When the reaction In-O + H2 → In-H + H-O of one molecule with one In-O bond in amorphous-phase InGaZnO<sub>4</sub> (typical site, 2.18 Å In–O bond between the attacked In (bonded to 5 O) and the leaving O (bonded to 1 Ga, 1 Zn and 1 In, at 114° and 126° to the bond)) is calculated with r2SCAN+rVV10 (remark: a learned potential made the glass), the computed gamma-point energy gap of the simulation cell before exposure to the molecule is 1.32 eV and the computed supercell band gap at Γ with the unreacted molecule nearby is 1.44 eV. We ran PBE0-D3(BJ) on r2SCAN+rVV10 geometries on the reaction Si-O + HCl → Si-Cl + H-O of one molecule with one Si-O bond in H-containing amorphous SiOCN (11 at.% H, simulated as Si<sub>40</sub>O<sub>40</sub>N<sub>18</sub>C<sub>10</sub>H<sub>14</sub>) (one bond selected for low E<sub>TS</sub>, r = 1.62 Å, θ(Si–O–Si) = 111°, nearest neighbors of attacked Si: 3 O and 1 N, of leaving O: 2 Si) (remark: the glass is a bond-switching model; the attacked bond doesn't fully break) and found that its computed electronic gap of the cell at k = 0 in the transition state (TS) is 6.43 eV and its computed E<sub>g</sub> (supercell, Γ, product state) is 6.50 eV.